Computed values

With r²SCAN, we obtain for Al migration by the interstitial mechanism in HfZrO4 (ordered ferroelectric, charge +3) (remark: this method missed its lab check) a migration energy E_m parallel to [1 0 0] of 2.22 eV. Calculations on Se migration by the interstitial mechanism in CdZn4Se5 [R3m] (path: the easiest) with HSE06 on a learned potential's paths yield a migration energy of 0.26 eV. Calculations on O migration by the vacancy mechanism in Ga2O3 (β-phase, charge +2) with r²SCAN (remark: not checked against measurements) yield a 1NN hop barrier (d = 2.61 Å) of 1.64 eV. Calculations on hydrogen hopping between interstitial positions in rhombohedral LAO (charge state -1) with RPA+ on r2SCAN's orbitals (remark: this method missed its lab check) yield an energy barrier for diffusion within the (0 0 1) plane of 1.23 eV.